r²SCAN gives MnPd4 (P-1) (+0.5% uniaxial strain along [010]) a distance from Pd to its farthest first-shell neighbor of 2.784 Å and a mean transverse normal strain of -0.173 %. r²SCAN predicts that Pd5Bi (Cmme) (+2.25% uniaxial strain along [100]) has a distance from Pd to its farthest first-shell neighbor of 3.028 Å and a mean transverse normal strain of -0.879 %. r2SCAN+rVV10 predicts that HfPd2Se6 (C2/m) (+2% biaxial strain in the (010) plane) has a distance from Pd to its farthest first-shell neighbor of 2.579 Å and an ε⊥ (normal to the (010) plane) of -0.628 %. r²SCAN predicts that orthorhombic PtPd3Ni2Si3 (#38) (+0.75% biaxial strain in the (001) plane) has a distance from Pd to its farthest first-shell neighbor of 2.907 Å and an ε⊥ (normal to the (001) plane) of -0.912 %. PBEsol gives orthorhombic MnFe4Pt3Pd4 (#47) (remark: not the ground state) a distance from Pd to its farthest first-shell neighbor of 2.767 Å. HSE06+D3 predicts that triclinic C6H12N2PdS4 (#2) (-1% biaxial strain in the (100) plane) has a distance from Pd to its farthest first-shell neighbor of 2.329 Å and an ε⊥ (normal to the (100) plane) of 1.353 %. PBEsol predicts that Fe2Pd5 (C2/c) (-0.8% uniaxial strain along [010]) has a distance from Pd to its farthest first-shell neighbor of 2.931 Å and a mean transverse normal strain of 0.281 %. r2SCAN+rVV10 gives monoclinic TaPdTe4 (#8) (-1% biaxial strain in the (100) plane) a distance from Pd to its farthest first-shell neighbor of 3.143 Å and an ε⊥ (normal to the (100) plane) of 1.329 %.